## Y2Pd3CuGa4 (P-4m2), neutral Pd vacancy (4-fold site), 30-atom cell
SOGGA results
mean density of states in a window of roughly ±0.4 eV centred on E_F: 0.528 states/eV per atom

## Ti2Pd3 (#12), point defect Al_Pd (next to 7 Pd and 5 Ti), 1 out of 18
DFT-HSE06 results
mean density of states in a window of roughly ±0.4 eV centred on E_F: 0.479 states/eV per atom

## Mn3Fe2Si3 (P63/mcm)
DFT-HSE06 results
mean density of states in a window of roughly ±0.4 eV centred on E_F: 0.273 states/eV per atom
spin polarisation of the electronic states near the Fermi level: -23.82 %
maximum spin magnetic moment on a single atom: 3.338 μB

## Au5SnAs2 (#71)
mBEEF results
mean density of states in a window of roughly ±0.4 eV centred on E_F: 0.368 states/eV per atom

## Y2Cu3Zn4Al (#115), point defect Ga_Al, 1 out of 4
DFT-r2SCAN results
mean density of states in a window of roughly ±0.4 eV centred on E_F: 0.506 states/eV per atom

## HfZr3Se6Te2 (#156), neutral point defect Se_i, 36 atoms per supercell
rVV10 results
mean density of states in a window of roughly ±0.4 eV centred on E_F: 0.285 states/eV per atom

## Au2Ag7 (#162)
WC results
mean density of states in a window of roughly ±0.4 eV centred on E_F: 0.257 states/eV per atom

## Ba2GaBi5 (#107), neutral point defect Vac_Ba, 32 atoms per supercell
DFT (LDA) results
mean density of states in a window of roughly ±0.4 eV centred on E_F: 0.522 states/eV per atom